DFT results

## bare cubic TaN(100), distorted, surface Ta atom (bonded to 5 N, and to I of the adsorbate; 0.6 Å below the adsorbate-free surface's top heavy atom; one of 2 alike) beside reacted SiH2I2 (split into H2ISi (on Ta) and I (on Ta)), coverage 0.65 per nm²
r2SCAN ΔSCF on r2SCAN+rVV10 geometries results
remark: its lab check passed, but had no case like this; the thin slab distorts; the surface is metastable, as it has a lower form; the slab is probably too thin, so it may be 0.4 eV off; other products may be lower
ΔE_B(Ta 4f7/2) relative to the substrate line: -0.14 eV
initial-state Ta 4f7/2 chemical shift referenced to the substrate signal: -0.20 eV
final-state (screening) contribution to the Ta 4f7/2 binding energy shift from the substrate line: 0.06 eV